When the reaction Al(CH3)I2* → Al(CH3)I* + I* on Mo(110) is calculated with RPBE//rev-vdW-DF2 (remark: a bond is so stretched that an adsorbate may be little more than its pieces; a pose with a barely broken bond is lower; the path may not begin at the reactant's pose), the energy barrier for the surface reaction from the adsorbed initial state is 2.71 eV.

We ran RPBE//rev-vdW-DF2 on CCCHCHCCC* → CCHCHCC* + C2* on Ru(0001) (remark: the barrier may be too low, as DFT didn't follow the whole path) and found that its energy barrier for the surface reaction from the adsorbed initial state is 1.05 eV.

When CH₂CNC* → CH₂C* + CN* on Ir(111) is calculated with r²SCAN+rVV10//rev-vdW-DF2 (remark: the same calculation in rev-vdW-DF2 missed its lab check), the energy barrier for the surface reaction from the adsorbed initial state is 0.67 eV.

When CNH(ads) → NH(ads) + C(ads) on mixed-terminated (Al/Ni) NiAl(110) is calculated with rev-vdW-DF2 (remark: this method missed its lab check), the energy barrier for the surface reaction from the adsorbed initial state is 1.01 eV.

We ran rev-vdW-DF2 on the reaction NiF* → Ni* + F* on Si-terminated NiSi2(111) (remark: this method missed its lab check; the saddle is mainly another motion than the bond's breaking) and found that its energy barrier for the surface reaction from the adsorbed initial state is 0.01 eV.

When the surface reaction SiO(ads) → O(ads) + Si(ads) on Si-terminated t-WSi₂(112), t = tetragonal is calculated with rev-vdW-DF2 (remark: this method missed its lab check), the energy barrier for the surface reaction from the adsorbed initial state is 0.39 eV and the ETS relative to the gas-phase reactant is -2.06 eV.

We ran optB88-vdW//rev-vdW-DF2 on the reaction SiHF2* → SiF2* + H* on Si-terminated C54-TiSi2(111) (remark: the same calculation in rev-vdW-DF2 missed its lab check) and found that its energy barrier for the surface reaction from the adsorbed initial state is 0.28 eV.

When the reaction Ti(N(CH3)2)2Cp(NH)* → Ti(HN(CH3)2)(N(CH3)2)CpN* on N/Ti-terminated TiN(100) is calculated with rev-vdW-DF2 (remark: this method missed its lab check; a much lower path may exist), the energy barrier for the surface reaction from the adsorbed initial state is 2.03 eV.

When the reaction Rh(cod)(Cp)* → Rh(Cp)* + cod* on Rh(211) (cod: 1,5-cyclooctadiene) is calculated with rev-vdW-DF2 (remark: this method missed its lab check; DFT didn't follow the whole path), the energy barrier for the surface reaction from the adsorbed initial state is 0.45 eV and the ETS relative to the gas-phase reactant is -2.71 eV.

When the splitting of Ru(PF₃)₃* into Ru(PF₃)₂* and PF₃* on the RuAl(100) surface with aluminum as the outermost layer is calculated with rev-vdW-DF2 (remark: this method missed its lab check; the barrier may be too low, as DFT didn't follow the whole path), the energy barrier for the surface reaction from the adsorbed initial state is 1.24 eV.

When the elementary step CH₃NCH₂CH* → CH₃N* + CH₂CH* on NiSi(111) with mixed Ni/Si termination is calculated with optB88-vdW//rev-vdW-DF2 (remark: the same calculation in rev-vdW-DF2 missed its lab check), the energy barrier for the surface reaction from the adsorbed initial state is 1.30 eV.

We ran optB88-vdW//rev-vdW-DF2 on the decomposition of surface-bound CF₄ to surface-bound CF₃ and fluorine adatom on Cu(111) (remark: the same calculation in rev-vdW-DF2 missed its lab check) and found that its energy barrier for the surface reaction from the adsorbed initial state is 1.74 eV and its ETS relative to the gas-phase reactant is 1.54 eV.